First-principles data

* Au<sub>3</sub>AlGa<sub>2</sub>Te<sub>6</sub> (Cm, monoclinic): PBE (remark: doubtful: it includes the strain energy of another functional's geometry) energy of mixing from AuGaTe2 and AuAlTe2 in the R3m structure -2.220 meV/atom